| formula | system | functional | remark | Marcus-theory energy barrier to hole capture, initial charge 0 [eV] |
|---|---|---|---|---|
| beta-Ga₂O₃ | Ir incorporated on the Ga sublattice, on the Ga site with 6 O neighbours at a mean 2.00 Å, net spin 1 μB at charge +1 and 0 μB at charge 0 | DD-r2SCAN | the host also self-traps holes; such barriers missed their lab check, and real ones can be far lower | 1.34 |